First-principles data

Task: estimate the r2SCAN+rVV10 result for a R-3m RbLaO2(0001)/C2/c BiVO4(110) junction.
Answer: work of separation W_sep 0.464 J/m^2, shortest interfacial contact distance 2.76 Å and interface dipole potential -2.08 eV

Q: What does r2SCAN+rVV10 give for a P6/mmm ThNi2(10-11)/Fdd2 Sr3P4(010) junction (remark: this method failed a lab check: work of separation)?
A: The work of separation W_sep is 1.60 J/m^2.

Q: What does r2SCAN+rVV10 with HSE06 band edges give for Fm-3m LiF(100) on Fd-3m C(100)?
A: The band offset VBM(film) − VBM(substrate) is -2.24 eV and the band offset CBM(film) − CBM(substrate) is 4.30 eV.

Task: estimate the r2SCAN+rVV10 result for a Fd-3m YIr2(111)/P63/mmc Mg(0001) junction.
Answer: work of separation W_sep 2.87 J/m^2, shortest interfacial contact distance 2.63 Å and CPD -0.358 eV

Task: estimate the r2SCAN+rVV10 result for Fd-3m PrMg2(111) on Pmc21 InGaN2(100) [wurtzite (11-20)].
Answer: shortest interfacial contact distance 2.02 Å and interface dipole potential -1.16 eV

Task: estimate the r2SCAN+rVV10 with HSE06 band edges result for the P-4m2 InGaSb2(100) [zincblende (110)]/Pnma LaScO3(100) interface.
Answer: band offset VBM(film) − VBM(substrate) 3.42 eV and band offset CBM(film) − CBM(substrate) -2.31 eV

Task: estimate the r2SCAN+rVV10 result for ordered PbTe0.5Se0.5 (R-3m).
Answer: E_form -0.57 eV atom⁻¹

Task: estimate the r2SCAN+rVV10 result for a film of Cu(111) on Ta-ended tungsten carbide-structured TaN(10−12).
Answer: work of separation W_sep 3.70 J/m^2, W_adh (upper limit 2 × metal surface energy) 3.70 J/m^2, contact angle (CA) 3.54 ° and interfacial spacing d 1.89 Å

Task: estimate the r2SCAN+rVV10 with HSE06 band edges result for the P4/nmm BiOF(001)/P-3m1 MgO2H2(0001) interface.
Answer: band offset VBM(film) − VBM(substrate) -1.27 eV and band offset CBM(film) − CBM(substrate) -3.61 eV

Q: What does HSE06 + spin-orbit coupling give for an In0.1875Al0.8125As0.375Sb0.625/GaAs1−xSbx (x = 0.9375) heterostructure (substrate: GaAs0.0625Sb0.9375(001))?
A: The band offset CBM(second layer) − CBM(first layer) is -0.384 eV, the band offset VBM(first layer) − VBM(second layer) is -0.522 eV, the calculated bandgap of the first layer is 1.47 eV and the calculated bandgap of the second layer is 0.561 eV.

Task: estimate the r2SCAN+rVV10 result for an I4/mmm TaNi2(001)/Fd-3m C(100) junction, fit 2 (remark: this method failed a lab check: work of separation).
Answer: work of separation W_sep 3.87 J/m^2

Q: What does r2SCAN+rVV10 give for a Pnma LaGaO3(110)/Pbcm PbO(100) junction?
A: The work of separation W_sep is 0.405 J/m^2, the shortest interfacial contact distance is 2.66 Å and the interface dipole potential is 0.107 eV.

Task: estimate the r2SCAN+rVV10 result for a P6/mmm ThNi2(10-11)/I4/m Hf5Te4(110) junction.
Answer: work of separation W_sep 1.75 J/m^2, shortest interfacial contact distance 2.47 Å and CPD -0.181 eV

Task: estimate the r2SCAN+rVV10 result for an Im-3m Li(110)/P-62m Pd2Ge(10-10) junction, fit 3.
Answer: work of separation W_sep 2.32 J/m^2, shortest interfacial contact distance 2.48 Å and CPD -1.43 eV

Q: What does r2SCAN+rVV10 give for a Fm-3m Rh(111)/R-3c RhF3(01-12) junction?
A: The shortest interfacial contact distance is 2.21 Å and the interface dipole potential is -2.97 eV.

Task: estimate the r2SCAN+rVV10 result for a R-3 MgTiO3(0001)/P63/mmc Al5C3N(0001) junction.
Answer: work of separation W_sep 0.911 J/m^2, shortest interfacial contact distance 2.04 Å and interface dipole potential -0.750 eV

Q: What does r2SCAN+rVV10 give for a film of Cu(111) on BaSO4(001) (remark: this method failed a lab check: a work of adhesion's change between two substrates)?
A: The work of separation W_sep is 0.440 J/m^2, the W_adh (upper limit 2 × metal surface energy) is 0.439 J/m^2 and the contact angle (CA) is 140 °.

Task: estimate the r2SCAN+rVV10 with HSE06 band edges result for Cmcm SrSn(010) on R3m Ga3PO7(11-20), fit 2 (remark: this method failed a lab check: a barrier's change between two metals on one substrate).
Answer: E_c − E_F at the interface 1.11 eV and E_F − E_v at the interface 4.36 eV

Task: estimate the r2SCAN+rVV10 result for a P6222 TaGe2(0001)/P-3c1 Mg4Ta2O9(0001) junction.
Answer: shortest interfacial contact distance 2.16 Å and interface dipole potential 2.16 eV

Q: What does r2SCAN+rVV10 give for a Fd-3m ZnAl2S4(110)/Fd-3m Ge(110) junction?
A: The work of separation W_sep is 1.20 J/m^2, the shortest interfacial contact distance is 2.29 Å and the interface dipole potential is 1.41 eV.

Task: estimate the r2SCAN+rVV10 result for a ZrS2/PtSeS van der Waals heterostructure.
Answer: interlayer binding energy per unit area 14.4 meV/Å^2, vdW gap width 3.27 Å and interface dipole energy 0.0204 eV

Q: What does r2SCAN+rVV10 give for a Fm-3m MgO(100)/F-43m LuNiSb(100) junction, fit 3?
A: The work of separation W_sep is 0.813 J/m^2, the shortest interfacial contact distance is 2.01 Å and the interface dipole potential is -1.75 eV.

Task: estimate the r2SCAN+rVV10 result for a F-43m ZnTe(110)/I-42d CuInSe2(110) junction.
Answer: work of separation W_sep 0.966 J/m^2, shortest interfacial contact distance 2.42 Å and interface dipole potential -0.161 eV

Q: What does r2SCAN+rVV10 give for monolayer PdS2 on a W(111) electrode (remark: the sheet didn't stay whole)?
A: The work per unit area to rigidly separate the interface is 6.41 J/m^2, the height of the monolayer above the substrate surface is 1.35 Å, the contact work function is 4.25 eV and the shift of the vacuum level caused by the 2D overlayer is 1.16 eV.